Computed values

crystal, symmetry, theory, result
RuGaCu2O4, "P-3m1, #164", r2SCAN, energy above the hull (EAH) 69 meV/atom; atomization energy per atom 4.67 eV per atom; crystal density 6.71 g/cc
Ba6TeS4, "Cmcm, #63", r2SCAN+rVV10, energy above the hull (EAH) 38 meV/atom; atomization energy per atom 4.69 eV per atom; electronic DOS g(EF) 0.33 per eV per atom; unrenormalised electronic heat capacity coefficient 8.6 mJ/(mol K²); formation enthalpy with spin-orbit coupling -2.126 eV per atom
Al2V3, "C2/c, #15", r2SCAN, energy above the hull (EAH) 133 meV/atom
Sn2In3, "Immm, #71", r2SCAN, energy above the hull (EAH) 101 meV/atom
Sn5In4, "C2/m, #12", r2SCAN, energy above the hull (EAH) 70 meV/atom
samaria, "Ia-3, #206", r2SCAN, energy above the hull (EAH) 0.0 meV/atom
Tl3CrTi2S6, C2/m, r2SCAN, energy above the hull (EAH) 18 meV/atom; atomization energy per atom 4.15 eV per atom; electronic DOS g(EF) 0.41 per eV per atom; unrenormalised electronic heat capacity coefficient 11.5 mJ/(mol K²); crystal density 6.19 g/cc; formation enthalpy with spin-orbit coupling -1.055 eV per atom
CsTeF6, "R-3m, #166", r2SCAN, energy above the hull (EAH) 70 meV/atom; atomization energy per atom 3.43 eV per atom; crystal density 3.98 g/cc; formation enthalpy with spin-orbit coupling -2.392 eV per atom